Simulation summary

formula & space group & system & method & ionization potential (IP) [eV] \\
\hline
PbBr$_2$ & Cmce & two-dimensional crystal, 4 ML & rev-vdW-DF2 & 7.0 \\